Compound; Space group; System; Functional; Remark; Fermi-surface average of v_F [10⁵ m/s]
Ti2MoPt intermetallic; Fm-3m; -; DFT (PBEsol); -; 3.420
InGaBi2 intermetallic; P4/mmm; +4.5% biaxial strain in the (001) plane; WC; doubtful; 9.169